- rhombohedral Sr2BN2Br (R-3m), -1% biaxial strain in the (0001) plane: PBEsol E_strain 1.368 meV per atom, mean biaxial stress (tension positive) -0.983 GPa
- orthorhombic YSc5N6 (Pmmm), -2% biaxial strain in the (001) plane: MACE-MPA-0 (machine-learned potential) E_strain 13.45 meV per atom, mean biaxial stress (tension positive) -9.221 GPa
- trigonal ordered Cd0.5Hg0.5S (P3m1), +2% uniaxial strain along [0001], other dimensions held: PBEsol E_strain 2.593 meV per atom, σ (uniaxial, tension positive) 1.851 GPa
- rhombohedral ordered In0.5Ga0.5Se (R3m), +3.6% uniaxial strain along [11-20]: PBE+D3(BJ) E_strain 6.295 meV per atom, σ (uniaxial, tension positive) 2.106 GPa
- monoclinic KLaSiS4 (P21/m), +1.2% biaxial strain in the (001) plane: PET-OMat-S (machine-learned potential) E_strain 1.335 meV per atom, mean biaxial stress (tension positive) 0.642 GPa
- rhombohedral InAlO3 (R3c), +3% biaxial strain in the (0001) plane: SevenNet-l3i5 (machine-learned potential) E_strain 24.29 meV per atom, mean biaxial stress (tension positive) 11.77 GPa
- orthorhombic SrCaSi (Pnma), -1% biaxial strain in the (001) plane: r2SCAN E_strain 1.431 meV per atom, mean biaxial stress (tension positive) -0.712 GPa
- GeSe, sheet, +6% uniaxial strain along a shortest lattice vector, other dimensions held: LDA E_strain 24.52 meV per atom, uniaxial membrane stress (negative in compression) 3.151 N/m
- monoclinic Li2GaAlO4 (C2/m), +2% biaxial strain in the (001) plane: PET-MAD-S 1.6 (machine-learned potential) E_strain 5.610 meV per atom, mean biaxial stress (tension positive) 5.117 GPa
- Hf3ZrO8 (Amm2), -0.8% biaxial strain in the (001) plane: PBE E_strain 2.784 meV per atom, mean biaxial stress (tension positive) -4.599 GPa
- Cu2WS4 (P-42m), +3% biaxial strain in the (001) plane: rev-vdW-DF2 E_strain 13.76 meV per atom, mean biaxial stress (tension positive) 3.132 GPa
- rhombohedral YScInAlO6 (R3), +3% uniaxial strain along [1-100]: PBE E_strain 5.942 meV per atom, σ (uniaxial, tension positive) 5.322 GPa